First-principles data

Rb2LiCdBr5 [Cmc21] was studied in r2SCAN+rVV10, where its field gradient Vzz (Li) equals 0.092 ×10²¹ V/m², its field gradient's asymmetry (Li) equals 0.72, its quadrupole coupling size (Li) equals 0.089 MHz, its highest NQR line (Li) equals 0.048 MHz, its field gradient Vzz (Cd) equals -6.80 ×10²¹ V/m² and its field gradient's asymmetry (Cd) equals 0.57.
Within r2SCAN, monoclinic NaCu₄F₈ [C2/m] is found to have a formation energy of -1.9 eV per atom.
Within r2SCAN, tetragonal Zr₂VAg [P4/mmm] is found to have an interband ε2 (0.5 eV) of 72, an interband ε2 (0.75 eV) of 46, an interband ε2 (1 eV) of 31, an interband ε2 (1.25 eV) of 25, an interband ε2 (1.5 eV) of 23 and an interband ε2 (2 eV) of 20.
orthorhombic LiNbO₃ (lithium niobate) [Pnma] was studied in r2SCAN, where its formation energy equals -2.8 eV per atom. When LiNbO3 (R3c) is measured, the formation enthalpy is -1338 kJ/mol.
Within HSE06, cubic CaPdAuBi [F4̄3m] is found to have a calculated band gap of 0.0 eV.
monoclinic C₁₂H₁₁N₂O₈V [P2₁/m] was studied in r2SCAN+rVV10, where its hole mass (along a) equals 2.1 m_e and its hole mass (along b) equals 2.5 m_e.
monoclinic NaCuBr₄ [P2₁/c] was studied in r2SCAN+rVV10, where its calculated least direct gap equals 0.31 eV.
orthorhombic In₅Ga [Cmmm] was studied in r2SCAN, where its states at the Fermi level per eV per atom of its element (In 5s) equals 0.13, its states at the Fermi level per eV per atom of its element (In 5p) equals 0.28, its states at the Fermi level per eV per atom of its element (Ga 4s) equals 0.098 and its states at the Fermi level per eV per atom of its element (Ga 4p) equals 0.32.
Within r2SCAN, VO2F [P1] is found to have a hole mass (at 9° from [110]) of 3.8 m_e and a hole mass (at 9° from [1−10]) of 10 m_e.
tetragonal Cm₄SiS₃ [I4/mmm] was studied in r2SCAN, where its formation energy equals -1.8 eV per atom.
trigonal Hf₁₀Ga₆N [P3̄1m] was studied in r2SCAN, where its plasma frequency equals 2.43 eV, its rms Fermi velocity equals 2.26 ×10⁵ m/s, its resistivity times mean free path equals 20.3 ×10⁻¹⁶ Ω m², its lowest plasma frequency equals 2.10 eV, its highest plasma frequency equals 3.00 eV and its resistivity times mean free path along best axis equals 13.8 ×10⁻¹⁶ Ω m².
NaZnF4 [P21/c] was studied in HSE06, where its sizes of the largest moments within atomic spheres (Zn) equals 0.32 μB and its sizes of the largest moments within atomic spheres (F) equals 0.19 μB.
Within r2SCAN, monoclinic RbCrUO₆(NO₃) [P2₁/c] is found to have a quadrupole coupling size (Cr) of 4.01 MHz, a highest NQR line (Cr) of 2.25 MHz, a field gradient Vzz (U) of 98.3 ×10²¹ V/m², a field gradient's asymmetry (U) of 0.16, a field gradient Vzz (N) of 0.62 ×10²¹ V/m² and a field gradient's asymmetry (N) of 0.12.
monoclinic Li₄AlCr₃O₈ [P2/m] was studied in r2SCAN+U, where its electron density of states mass equals 13 m_e, its effective density of conduction states at 300 K equals 1.1e+21 per cm³, its distance to the next conduction band of its spin equals 0.00 eV, its hole mass equals 9.1 m_e, its hole density of states mass equals 11 m_e and its effective density of valence states at 300 K equals 8.9e+20 per cm³.
C16H18N4S2 [P21/c] was studied in r2SCAN+rVV10, where its energy above hull equals 184 meV/atom, its cohesive energy equals 4.81 eV/atom and its density equals 1.40 g/cm³.
tetragonal CaBi₂Cu₂O₄Te₂ [I4/mmm] was studied in r2SCAN+rVV10, where its volume equals 19 Å³ per atom.